First-principles data

Calculations on AgAlTe2 (P42/m) with WC (remark: without LO-TO splitting) yield a highest phonon wavenumber at q = 0 (without LO–TO splitting) of 364 1/cm.